Calculated properties

Q: What does r2SCAN give for Cs2LiInF6 (P6_3mc, no. 186)?
A: The mean atomic volume is 17.0 Å3/atom.

Task: estimate the r2SCAN result for RbNiCrF6 (P4_2/mmc, no. 131).
Answer: mean atomic volume 13.7 Å3/atom

Task: estimate the r2SCAN result for CsNaZnO2 (C2/c, no. 15).
Answer: mean atomic volume 16.5 Å3/atom

Task: estimate the r2SCAN result for SrCdSbF (P4/nmm, no. 129).
Answer: mean atomic volume 23.7 Å3/atom

Q: What does PBE give for Cs3GdI6 (R-3, no. 148)?
A: The mean atomic volume is 61.8 Å3/atom.

Q: What does r2SCAN give for Li5Cu3Re8O32 (P3, no. 143)?
A: The mean atomic volume is 36.4 Å3/atom.

Task: estimate the r2SCAN result for La3Mn4Al4 (I4/mmm, no. 139).
Answer: mean atomic volume 23.1 Å3/atom

Task: estimate the r2SCAN result for Co3PtO6 (R3, no. 146).
Answer: mean atomic volume 9.9 Å3/atom